Calculated properties

We ran r2SCAN+rVV10 with HSE06 band edges on the 2D heterostructure SnSe₂/MoSeTe (remark: unreliable, as it has next to no gap; this method failed a lab check: barrier for holes) and found that its VBO (MoSeTe relative to SnSe₂) is 1.098 eV. We ran r2SCAN+rVV10 with HSE06 band edges on the 2D heterostructure MoSi₂N₄/PtTe₂ (remark: this method failed a lab check: barrier for holes) and found that its VBO (PtTe₂ relative to MoSi₂N₄) is 1.503 eV.